fluorinated wurtzite-phase ZnO(10-10) carrying 11.9 F/nm², surface Zn atom (bonded to 3 O and 2 F; 1.4 Å below the adsorbate-free surface's top heavy atom) beside intact adsorbed iPrOH, adsorbed at a surface density of 0.75 × 10¹⁴ per cm²; PBEsol ΔSCF on r2SCAN+rVV10 geometries (remark: its lab check passed, but had no case like this; the surface is metastable, as it has a lower form; its calibration, in a metal, may not carry over; a bond of the surface opens); Zn 2p3/2 core-level binding energy (CLBE, from the surface's pre-adsorption vacuum level, aligned to one measured peak) 1027.81 eV